{"compound": "N_O in a-InGaZnO4 (cooling rate 270 K/ps)", "system": "O site originally coordinated by Ga (1.82 Å) and two In (2.14 and 2.32 Å)", "method": "HSE06 (relaxed in HSE06)", "remark": "a learned potential made the glass; not checked against measurements, and a related check on crystals missed; one site in one model", "transition level below conduction band (+1/0) [eV]": 0.26, "transition level below conduction band (0/-1) [eV]": 1.00, "transition level above valence band (+1/-1) [eV]": 1.88, "transition level above valence band (+1/0) [eV]": 2.25, "transition level above valence band (0/-1) [eV]": 1.51}